- AmCs3Sb2O6 in P-3m1: DFT-r2SCAN electron effective mass m* 3.00 m0
- BaSr2MgSi2O8 in P-3m1: DFT-r2SCAN electron effective mass m* 0.43 m0